C at the Σ19 (116)[1-10] symmetric tilt grain boundary in bcc Mo (one solute atom per 0.61 nm²) was studied in RPBE (remark: only its sign in r2SCAN was checked against measurements), where its solute-induced change in the work of separation per solute atom in the Rice-Wang model, solute staying where cleavage leaves it (negative = embrittling) equals 0.05 eV.